{"formula": "GeO2 film on the Ge(001) substrate", "case": "Ge atom (bonded to 2 O at 1.76 to 1.98 Å and 2 Ge at 2.42 to 2.45 Å; 2.4 Å from the defect's centre; 1.0 Å into the Ge from the interface) at interstitial H (charge +1; 1.0 Å into the amorphous GeO2 from the interface) in a stack", "xc": "HSE06 ΔSCF", "remark": "atoms' shifts narrowly missed their lab check; one small model of the interface", "core-level Ge 2p binding-energy shift (relative to the same atom without the defect) [eV]": 0.70}